r2SCAN+rVV10 predicts that the (100) surface of ScP$_{5}$ (P2$_{1}$/m, monoclinic) has an electron affinity (semilocal DFT) of 4.87 eV and an IE (semilocal DFT) of 5.23 eV.